Computed values

Formula; Symmetry; System; Method; Remark; Surface energy γ [J/m2]
(0001) Mg₂Mo₃O₈ surface; P6₃mc; -; r²SCAN; may be polar; 1.33
Li8HgSn11Br32; C2/m; (20-1) surface; r²SCAN; -; 0.10
(201) NaAgSnTe₂ surface; Pnma; -; r2SCAN+rVV10; -; 0.34
Rb2CrSe3; C2/m; (001) surface; r2SCAN+rVV10; -; 0.26
(112) RhIr₃P₂ surface; I4₁md; -; r²SCAN; -; 2.02
Lu3Ru2In; Cmcm; (132) surface; r2SCAN+rVV10; -; 1.67
Sr12RuGe3H6O4; Im-3; (100) surface; r²SCAN; -; 0.96
Ga16Sn7GeO40; Pmm2; (101) surface; r²SCAN; -; 1.05
(104) V₇Ir surface; I4/mmm; -; r²SCAN; -; 3.21
(201) TbNi₂P surface; Pnma; without spin polarization; r²SCAN; -; 1.29
(100) CaSc₂O₄ surface; Fd-3m; -; GGA-PBEsol; -; 0.94
(211) PtGaSi surface; F-43m; -; r²SCAN; -; 1.28
In3AsSe3; Pmn21; (100) surface; r2SCAN+rVV10; -; 0.55
Sr2AlSi2O6N; P-421m; (102) surface; r²SCAN; -; 1.47
(CO₂)₂(SO₃); P2₁; (10-2)-oriented surface; r2SCAN+rVV10; -; 0.11
Hf3SiO8; P-43m; (100) surface; r2SCAN+rVV10; -; 1.91
(110) AlTaO₄ surface; C2/m; -; r²SCAN; -; 1.07
(210) Ni₂ZrSn surface; Fm-3m; without spin polarization; r²SCAN; -; 1.78
(110) CuGaSi₂O₆ surface; C2/c; -; r²SCAN; -; 0.79
Mg2CoGa2; I4/mmm; (105) surface; r²SCAN; -; 0.83
(110) PtIn surface; P2₁3; -; r²SCAN; -; 1.03
Mg26Cd9SnTe36; P-4m2; (100) surface; r²SCAN; -; 0.31
(100) Ti₂Pd₅ surface; C2/c; -; r²SCAN; -; 1.74
(010) Pb₈RhTi₁₅O₃₉F surface; Cm; -; r²SCAN; -; 1.73